Computed values

- NbV3W in C2/m: r2SCAN average Bader charge of Nb 0.02 e, average Bader charge of V 0.38 e, average Bader charge of W -1.17 e